DFT results

Within HSE06, Sc2CO (#166) is found to have a calculated Eg (direct) of 1.00 eV.

A (1 0 0) slab of Cu11ZnGa4 (#35) (slab: large) was studied in RPBE (remark: relaxed again to a volume 8% larger than its try's), where its RPBE-calculated hydrogen adsorption energy ΔE_H* equals -0.18 eV, its RPBE Ead(CH3) equals 1.22 eV and its E_ads(H) − E_ads(CH3) (RPBE) equals -1.41 eV.

Within r²SCAN, K6Li5TlBa5Zn6GeF36 (#8) is found to have a calculated band gap of 4.3 eV.

Within r²SCAN, ZrRuPo (F-43m) is found to have a crystal density of 10.06 g cm⁻³, an E_hull (compound itself excluded from the hull) of 103 meV/atom and an E_coh per atom of 5.24 eV atom⁻¹.

Within PBE0, Li7AlNb2O10 (P-1) is found to have a total magnetic moment per atom of 0.0 Bohr magnetons per atom.

Li3AlSb2 (#64) was studied in r²SCAN+rVV10, where its calculated band gap equals 1.2 eV.

Within a calculation of effective masses (r²SCAN on HSE06's structure, without spin-orbit coupling), BGO (bismuth orthogermanate) is found to have a magnitude of the exchange splitting of the conduction band edge of 0.00 eV, an energy separation to the next conduction band at the CBM of 0.12 eV, a minimum splitting between the top two valence bands near the VBM of 0.00 eV, a smallest principal effective mass of holes of 3.00 m_e, a maximum eigenvalue of the hole effective-mass tensor of 3.00 m_e and an abs(Ev↑ − Ev↓) of 0.00 eV.

Hf6Os7Ga16 (#225) was studied in r²SCAN, where its calculated band gap equals 0.0 eV.

A (1 0 0) slab of Sc3AsS3 (#214) was studied in r²SCAN+rVV10, where its semilocal ionisation potential IP = E_vac − EV equals 4.98 eV and its electron affinity (semilocal DFT) equals 4.65 eV.

Within an optimally tuned hybrid (PBE-based), digallium trisulfide (Ga2S3) (#44) is found to have a tuned fraction of short-range exact exchange of 30.3 % and a Wannier spread Ω of the orbital used for tuning of 2.02 Å².

SrPd2Bi2 (#129) was studied in r²SCAN, where its average volume per atom equals 26 Å³/atom.

zinc monouranate (ZnUO4) (#74) was studied in r²SCAN, where its average volume per atom equals 12 Å³/atom.